Computed values

Q: What does PBEsol ΔSCF on r2SCAN geometries give for C on Si's site next to Zr on Si's site in alpha-quartz SiO2 [P3221] (charge 0, atom: C with 4 O at 1.36 to 1.41 Å, part of the defect) (remark: such values missed their lab check)?
A: The C 1s core-level binding energy shift relative to substitutional C on the Si site in charge state 0 is -0.55 eV.

Task: estimate the r2SCAN+rVV10 on rev-vdW-DF2 geometries result for an ordered monolayer of the phosphonic acid C10H6F17O3P (R-PO(OH)2 → RPO3* + H2, R = 1H,1H,2H,2H-perfluorodecyl) on pristine (0001) facet of Ru (coverage 3.17 molecules nm⁻², 2 per surface cell) (remark: not checked against measurements).
Answer: grafting energy per molecule from the vapour onto the ungrafted surface (favourable when negative) -2.96 eV and substrate workfunction (WF) before SAM deposition 5.18 eV

Q: What does r2SCAN with semicore states give for an O atom (bonded to 1 In and 3 Zn at 2.00 to 2.20 Å) in a-InGaZnO4 at a low density of 4.75 g/cm³ (defect-free quenched configuration #3) (remark: such values missed their lab check; a learned potential made the glass)?
A: The C_Q (e²qQ/h) of ¹⁷O is 4.56 MHz.

Q: What does HSE06 give for Cr_Hf in monoclinic hafnia [P2_1/c] (charge -2, spin 2, about C1 symmetry, nucleus: O with 3 Hf at 2.05 to 2.13 Å, 3.31 Å from the atom with the most spin)?
A: The a_iso(¹⁷O) is -1.17 MHz, the ¹⁷O dipolar hyperfine coupling T (A∥ = a_iso + 2T) is -0.52 MHz, the Voronoi spin population of the atom is 0.013 electrons, the l = 0 projected spin population in the atom's PAW sphere is 0.001 electrons and the p-orbital spin population in the atom's PAW sphere is 0.005 electrons.

Task: estimate the PBEsol on r2SCAN+rVV10 geometries result for rock-salt MgO with 1 Be for Mg in 16 formula units ((001) film clamped to the lattice of VN, space group Cm, pseudocubic axes a ≤ b) (remark: not checked against measurements).
Answer: mean O Born charge Z* parallel to a -1.95 e, site-averaged b-axis Born effective charge of oxygen -1.95 e and mean oxygen Born dynamical charge along c -1.97 e

Q: What does ωB97M-V/SMD//B3LYP-D4 give for the first intermediate in the aqueous cleavage of the Ge-O bond of Ge(OH)3-OSi(OH)3 (a cluster model of SiGe's oxide) by H2O2 (keeping its O-O bond) (3 further explicit waters, etchant at 1 mol/L, associative path; at this point: adduct)?
A: The WBI of the Ge–O bond to the leaving group is 0.63, the IAO atomic charge at the Ge centre is 1.73 e and the q_IAO(leaving O) is -0.99 e.

Q: What does r2SCAN+rVV10 give for the band of the Mo-F stretch of F bonded to Mo (one mode per cell) at the reacting site after the step O-MoF5* + H2O → O-MoF4(OH)* + HF (earlier: MoF6 binds at O-H and loses F as HF) on hydroxylated α-Al2O3(0001), with 15.3 bridging OH per nm² (1.4 nm² cell) (remark: such values missed their lab check in r2SCAN+rVV10; the product may have lower forms)?
A: The harmonic frequency is 693 cm⁻¹ and the harmonic band position after H → D exchange is 690 cm⁻¹.

Task: estimate the vdW-DF2 result for BuSH adsorbed on bare Mo(110) (not dissociated, surface concentration 0.89E14 cm-2) (remark: the same calculation in r2SCAN+rVV10 missed its lab check; at best metastable, as a reacted form is lower in r2SCAN+rVV10).
Answer: E_slab+ads − E_slab − E_ads,free -1.15 eV

Task: estimate the HSE06-D3//r2SCAN+rVV10 result for SiH2I2 on the Si(100)-(2×1):Cl surface, one Cl on every dimer atom (coverage 0.85 per nm², reacted: split into SiH2ClI (with Cl from the surface, unbound) and I (on Si), 1 I-Si bond opened) (remark: not checked against measurements; other products may be lower).
Answer: reactive chemisorption energy, gas-phase reference (negative = exothermic) -0.65 eV

Q: What does HSE06+rVV10 on r2SCAN+rVV10 geometries give for one Pd atom on free-standing 1L 1H-MoS2 with a 21.8°-misoriented 5-7 tilt boundary with Mo-Mo bonds (remark: the same calculation in r2SCAN+rVV10 missed its lab check)?
A: The binding energy at the global-minimum site with respect to the free atom, positive if bound is 3.57 eV, the ETS − E_free atom for penetration through the sheet is -1.61 eV, the energy at the most stable site relative to an adatom on the pristine sheet is -1.41 eV and the energy relative to an adatom on the pristine sheet at the transition state for passing through is 0.55 eV.

Task: estimate the HSE06 result for an O vacancy near the interface of amorphous HfO2 on amorphous In3GaZn2O8 (1.2 Å into the amorphous In3GaZn2O8 from interface 1, total charge 0, reaction: the O vacancy + H2 → 2 H on its cations) (remark: one path at one site in one model; not checked against measurements).
Answer: EIS − E(site⁰) − E(H2, gas) 0.40 eV, ΔETS vs. neutral site + H2(g) 1.49 eV and final-state energy relative to the isolated neutral site and gas-phase H2 -0.05 eV

Task: estimate the optB88-vdW//rev-vdW-DF2 result for CFCCHC(CF2)O_ads → CF2CCHCCF_ads + O_ads on aluminum-terminated theta-phase CuAl2(001) (remark: not checked against measurements).
Answer: energy of reaction with all species adsorbed separately -1.22 eV